DFT results

RuPtAl2 (Cmcm); PET-MAD-S 1.6 (machine-learned potential); energy relative to the P4/mmm order with 67% unlike pairs 23.20 meV/atom